Calculated properties

rubidium tetracyanoplatinate(II) (Rb2Pt(CN)4) (Imma, #74) by r2SCAN meta-GGA → highest zone-centre vibrational wavenumber excluding the longitudinal-optical (LO) shift 2220 cm⁻¹, dS/dΩ of the strongest Raman line within 700–1400 cm⁻¹ 0.0 10⁻⁹ per cm and steradian, total Raman scattering efficiency in the 700–1400 cm⁻¹ range (excluding LO modes) 0.0 10⁻⁹ per cm and steradian
ordered Ag2Te0.5S2.5 (P-1, #2) by r²SCAN+rVV10 → mass per unit volume 5.53 g/cm3, formation energy with respect to competing phases 60 meV atom⁻¹, atomization energy per atom 3.09 eV/atom